Calculated properties

## MgScAlO$_4$ (R3m), neutral scandium self-interstitial, +0.5% biaxial strain in the (0001) plane of the ordered structure, 28-atom supercell, referenced to the pure elements
PET-OMat-S (machine-learned potential) results
E$_f$: 5.39 eV

## C3Si5 (R3m), (11-20) surface, 7.9 Å film
DFT (PBE) results
⟨d$_{NN}$⟩: 1.854 Å
film thickness (nucleus to nucleus): 7.902 Å
shortest interatomic contact: 1.373 Å

## In$_4$Te$_2$SeS, freestanding sheet
PBE0@PBE results
calculated energy band gap: 2.68 eV

## hexagonal-diamond Ge
PBE+D3(BJ) results
calculated energy of the lowest unoccupied state relative to the highest occupied state: 0.000 eV